DFT results

Q: What does MACE-MPA-0 (machine-learned potential) give for O2 Sc2 Te1 [P-3m1] (remark: without LO-TO splitting)?
A: The highest zone-center phonon frequency is 347 cm-1.

Q: What does PBEsol give for Hf3 Pd2 Ti1 [P4mm] (-1.6% biaxial strain in the (001) plane)?
A: The lowest optical phonon at the zone centre (negative if imaginary) is 66.41 cm⁻¹.

Q: What does PBEsol give for α-BeO?
A: The mean lattice thermal conductivity at 300 K is 357.5 W/(m K), the lattice thermal conductivity across the c axis at 300 K is 358.3 W/(m K), the lattice thermal conductivity along the c axis at 300 K is 356.0 W/(m K) and the mean lattice thermal conductivity at 300 K with a single isotope of each element is 364.9 W/(m K).
Experiment gives it a thermal conductivity of 2.1 W/(cm K) (density 2.8 g/cm3), a thermal conductivity of 370 W/(m K) (bromellite, in the basal plane) and a thermal conductivity of 250 W/(m K) (substrate).

Q: What does PBEsol give for Mg1 P1 Sb1 Si1 [I2_12_12_1] (remark: without LO-TO splitting)?
A: The highest zone-center phonon frequency is 437 cm-1.

Task: estimate the r2SCAN result for Cs2SrMgBi2 [P-4m2].
Answer: formation energy -0.75 eV/atom

Q: What does MACE-MPA-0 (machine-learned potential) give for Se6 Te1 Zr2 [C2/m]?
A: The formation energy is -0.89 eV/atom.

Q: What does HSE06 give for Ga3 O7 P1 [R3m] (on the lattice of Al3PO7)?
A: The calculated band gap is 6.33 eV.

Task: estimate the PET-MAD-S 1.6 (machine-learned potential) result for B1 In1 Sb2 [P-4m2] (-1.6% uniaxial strain along [001]).
Answer: volume 25.4 Å³/atom

Task: estimate the MACE-MPA-0 (machine-learned potential) result for As1 Ba2 Br2 Sb1 Sr2 [P2/m].
Answer: volume 39.3 Å³/atom

Task: estimate the rigid-ion Morse (force field) result for Mg3ZnO4 [Pmm2] (at 8 GPa).
Answer: volume 10.6 Å³/atom

Task: estimate the PBEsol result for Ag2InBS4 [I-4] (+3% biaxial strain in the (001) plane).
Answer: volume 19.9 Å³/atom

Q: What does vdW-DF-cx give for Ca1 La1 Pt1 [Cmcm]?
A: The formation energy is -0.73 eV/atom.